* rock-salt zirconium(III) nitride, (110) facet, 4.8 Å thin film: GGA-PBE electron work function 3.07 eV [expt.: ZrN (Fm-3m): work function 3.9 eV]
* NbWS2Te2 (Cm, monoclinic), isolated sheet, 1 ML: r²SCAN+D3(BJ) (remark: doubtful) electron work function 4.90 eV